Calculated properties

r²SCAN predicts that hexagonal Bi2CoHo6 [P-62m, no. 189] (remark: 4f moments left out) has a magnetization M of 0.4 μB per atom.

r²SCAN predicts that the (110) surface plane of orthorhombic Pr3Ge2Si2 [Immm, no. 71] has an E_surf of 0.9 J/m^2.

GGA-PBEsol gives hexagonal Ti3GeN2 [P6_3/mmc, no. 194] a shear modulus of 126.8 GPa and an elastic modulus of 317 GPa.

r²SCAN+U+rVV10 predicts that orthorhombic VMnCuO4 [Cmcm, no. 63] has a calculated minimum direct band gap of 1.96 eV.

r²SCAN+rVV10 gives monoclinic SnK2Se3 [P2_1/c, no. 14] a mass density of 3.57 g/cm³, an energy above the lowest-energy combination of other phases of 11 meV/atom and a cohesive energy (E_coh) of 3.28 eV atom⁻¹. When SnK2Se3 (triclinic, P-1) is measured, the density is 3.53 g/cm³ (single crystal, calculated from X-ray cell).

r²SCAN predicts that MnIrSi [Pnma] has an average volume per atom of 14 A^3/atom.

r²SCAN gives TlLa3O6 [Ia-3] an enthalpy of formation of -2.9 eV atom⁻¹.

HSE06+D3 gives CuZn2GaTe4 [I-4] a bulk modulus calculated with the HSE06 hybrid functional of 58 GPa, a G_HSE06 of 26 GPa, an E (HSE06) of 69 GPa, an average acoustic velocity of 2.343 km s⁻¹ and a smallest directional shear modulus of 16.6 GPa.